r²SCAN gives Ba2Sr2Zn3Si5 (P-6m2, no. 187) a lightness in the CIE L*a*b* color space of 70, a color coordinate a* of 4, a CIELAB b* of -1 and a C* value in CIELAB color space of 4. r²SCAN gives CeZn (Pm-3m, no. 221) a lightness in the CIE L*a*b* color space of 82, a color coordinate a* of -3, a CIELAB b* of 7 and a C* value in CIELAB color space of 8. r²SCAN predicts that ScMg2HfPd4 (R-3m, no. 166) has a lightness in the CIE L*a*b* color space of 69, a color coordinate a* of 6, a CIELAB b* of 4 and a C* value in CIELAB color space of 7. r²SCAN gives Zn6InGa2 (P4/mmm, no. 123) a lightness in the CIE L*a*b* color space of 92, a color coordinate a* of 1, a CIELAB b* of 1 and a C* value in CIELAB color space of 1. r²SCAN predicts that SrCaAg2 (P4/mmm) has a lightness in the CIE L*a*b* color space of 78, a color coordinate a* of -8, a CIELAB b* of 0.00 and a C* value in CIELAB color space of 8. r²SCAN gives CoRu2Al3 (P4/mmm, no. 123) a lightness in the CIE L*a*b* color space of 72, a color coordinate a* of 3, a CIELAB b* of 8 and a C* value in CIELAB color space of 8. r²SCAN gives Cu3In (I4/mmm) a lightness in the CIE L*a*b* color space of 80, a color coordinate a* of 9, a CIELAB b* of 2 and a C* value in CIELAB color space of 9. r²SCAN gives Sc6Ru5In (Immm, no. 71) a lightness in the CIE L*a*b* color space of 73, a color coordinate a* of 3, a CIELAB b* of 5 and a C* value in CIELAB color space of 6. r²SCAN predicts that NbVFe4 (F-43m, no. 216) has a lightness in the CIE L*a*b* color space of 81, a color coordinate a* of 0.00, a CIELAB b* of 3 and a C* value in CIELAB color space of 3. r²SCAN gives BaIn6Sn (P4/mmm) a lightness in the CIE L*a*b* color space of 85, a color coordinate a* of 1, a CIELAB b* of -3 and a C* value in CIELAB color space of 3. r²SCAN gives CuPtSe3 (C2/m, no. 12) a lightness in the CIE L*a*b* color space of 75, a color coordinate a* of 1, a CIELAB b* of -3 and a C* value in CIELAB color space of 4. r²SCAN gives Ca2Pt4GaAl3 (P-4m2, no. 115) a lightness in the CIE L*a*b* color space of 84, a color coordinate a* of 0.00, a CIELAB b* of 8 and a C* value in CIELAB color space of 8. r²SCAN predicts that indium (Fmmm, no. 69) has a lightness in the CIE L*a*b* color space of 94, a color coordinate a* of 1, a CIELAB b* of -2 and a C* value in CIELAB color space of 2. r²SCAN gives RhPt8 (I4/mmm, no. 139) a lightness in the CIE L*a*b* color space of 89, a color coordinate a* of -1, a CIELAB b* of 4 and a C* value in CIELAB color space of 4. r²SCAN predicts that Ca4RhCu (C2/c, no. 15) has a lightness in the CIE L*a*b* color space of 80, a color coordinate a* of -1, a CIELAB b* of 10 and a C* value in CIELAB color space of 10. r²SCAN predicts that La2MgIn (Pmmm, no. 47) has a lightness in the CIE L*a*b* color space of 82, a color coordinate a* of -1, a CIELAB b* of 5 and a C* value in CIELAB color space of 5. r²SCAN predicts that orthorhombic tungsten diphosphide has a lightness in the CIE L*a*b* color space of 75, a color coordinate a* of -3, a CIELAB b* of 3 and a C* value in CIELAB color space of 4. r²SCAN predicts that Mg5InGa6 (Immm, no. 71) has a lightness in the CIE L*a*b* color space of 93, a color coordinate a* of 0.00, a CIELAB b* of 0.00 and a C* value in CIELAB color space of 0.00. r²SCAN predicts that La3PdC (C2/m, no. 12) has a lightness in the CIE L*a*b* color space of 76, a color coordinate a* of -1, a CIELAB b* of 3 and a C* value in CIELAB color space of 3. r²SCAN predicts that VRh4Zn3 (Pmmm, no. 47) has a lightness in the CIE L*a*b* color space of 82, a color coordinate a* of 0.00, a CIELAB b* of 2 and a C* value in CIELAB color space of 2. r²SCAN predicts that V2W (Fd-3m, no. 227) has a lightness in the CIE L*a*b* color space of 83, a color coordinate a* of -3, a CIELAB b* of 1 and a C* value in CIELAB color space of 4. r²SCAN gives BaMg2Zn (R3m) a lightness in the CIE L*a*b* color space of 77, a color coordinate a* of -1, a CIELAB b* of -6 and a C* value in CIELAB color space of 6. r²SCAN gives CaPd4Al6 (P-6m2, no. 187) a lightness in the CIE L*a*b* color space of 85, a color coordinate a* of -1, a CIELAB b* of 13 and a C* value in CIELAB color space of 13. r²SCAN predicts that Au3AlSn2 (Pm, no. 6) has a lightness in the CIE L*a*b* color space of 91, a color coordinate a* of 0.00, a CIELAB b* of 2 and a C* value in CIELAB color space of 2. r²SCAN predicts that Zr6Pt2P (P-62m, no. 189) has a lightness in the CIE L*a*b* color space of 79, a color coordinate a* of 2, a CIELAB b* of 7 and a C* value in CIELAB color space of 8. r²SCAN gives Zr4CS5 (C2/m) a lightness in the CIE L*a*b* color space of 69, a color coordinate a* of 2, a CIELAB b* of 4 and a C* value in CIELAB color space of 5. r²SCAN predicts that MgZr5In3 (P63/mcm, no. 193) has a lightness in the CIE L*a*b* color space of 77, a color coordinate a* of 2, a CIELAB b* of -1 and a C* value in CIELAB color space of 3. r2SCAN+rVV10 gives RbYCuSe3 (P21/m, no. 11) a lightness in the CIE L*a*b* color space of 42, a color coordinate a* of 8, a CIELAB b* of -11 and a C* value in CIELAB color space of 14. r²SCAN predicts that Hf4CuAu (P4/mmm, no. 123) has a lightness in the CIE L*a*b* color space of 77, a color coordinate a* of 0.00, a CIELAB b* of -1 and a C* value in CIELAB color space of 1. r²SCAN gives Y5RuPt2 (Pbam, no. 55) a lightness in the CIE L*a*b* color space of 75, a color coordinate a* of 2, a CIELAB b* of 1 and a C* value in CIELAB color space of 2. r²SCAN predicts that Ti2Ta2Zn (Fmmm, no. 69) has a lightness in the CIE L*a*b* color space of 76, a color coordinate a* of 1, a CIELAB b* of 0.00 and a C* value in CIELAB color space of 1. r²SCAN gives HfRu4Al3 (Pmmm, no. 47) a lightness in the CIE L*a*b* color space of 66, a color coordinate a* of 0.00, a CIELAB b* of -6 and a C* value in CIELAB color space of 6.